TaSi$_{2}$ (P6$_{2}$22, No. 180), P diffusing interstitially, kick-out path with P replacing lattice Si, fastest axis [001] | r2SCAN + harmonic transition-state theory (remark: not checked against measurements; one saddle of the network is mostly a move of host atoms, with an assumed prefactor; most of the impurity would be trapped at vacancies, so a measured diffusivity would be lower) | common logarithm of the diffusion constant in m² s⁻¹ at 100 °C: -17.1 | common logarithm of the diffusion constant in m² s⁻¹ at 400 °C: -12.4 | common logarithm of the diffusion constant in m² s⁻¹ at 800 °C: -10.2 | activation energy for diffusion from the Arrhenius slope at 400 °C: 0.79 eV | log10 D$_{0}$ (D$_{0}$ in m²/s, T = 400 °C): -6.4
Mo2C (Pbcn), S migration by the interstitial mechanism, at rest S takes a site of C and pushes that atom out, in the fastest direction, along [001] | r2SCAN+rVV10 + harmonic transition-state theory on rescaled r2SCAN geometries and vibrations (remark: not checked against measurements; the lowest interstitial has a host atom off its site, which may take a high barrier to reach; in the undisturbed crystal it would dissolve less, bind to vacancies more strongly and perhaps move faster; one saddle of the network is mostly a move of host atoms, with an assumed prefactor; most of the impurity would be trapped at vacancies, so a measured diffusivity would be lower; reaching this path from the most stable site may cost more) | common logarithm of the diffusion constant in m² s⁻¹ at 100 °C: -22.4 | common logarithm of the diffusion constant in m² s⁻¹ at 400 °C: -15.4 | common logarithm of the diffusion constant in m² s⁻¹ at 800 °C: -12.2 | activation energy for diffusion from the Arrhenius slope at 400 °C: 1.15 eV | log10 D$_{0}$ (D$_{0}$ in m²/s, T = 400 °C): -6.9
Ta$_{2}$N (P$\bar{3}$1m, No. 162), C diffusing interstitially, resting configuration: C substituting for N, displaced N atom pushed off its site, minimum-diffusivity direction [001] | RPBE + harmonic transition-state theory on rescaled r2SCAN geometries and vibrations (remark: not checked against measurements; the lowest interstitial has a host atom off its site, which may take a high barrier to reach; in the undisturbed crystal it would dissolve less, bind to vacancies more strongly and perhaps move faster; reaching this path from the most stable site may cost more) | common logarithm of the diffusion constant in m² s⁻¹ at 100 °C: -54.1 | common logarithm of the diffusion constant in m² s⁻¹ at 400 °C: -32.7 | common logarithm of the diffusion constant in m² s⁻¹ at 800 °C: -22.9 | activation energy for diffusion from the Arrhenius slope at 400 °C: 3.54 eV | log10 D$_{0}$ (D$_{0}$ in m²/s, T = 400 °C): -6.2
V$_{2}$N (P$\bar{3}$1m, No. 162), O diffusing interstitially, slowest axis ∥ [001] | PBEsol + harmonic transition-state theory on rescaled r2SCAN geometries and vibrations (remark: not checked against measurements; one saddle of the network is mostly a move of host atoms, with an assumed prefactor) | common logarithm of the diffusion constant in m² s⁻¹ at 100 °C: -43.1 | common logarithm of the diffusion constant in m² s⁻¹ at 400 °C: -26.7 | common logarithm of the diffusion constant in m² s⁻¹ at 800 °C: -19.2 | activation energy for diffusion from the Arrhenius slope at 400 °C: 2.71 eV | log10 D$_{0}$ (D$_{0}$ in m²/s, T = 400 °C): -6.4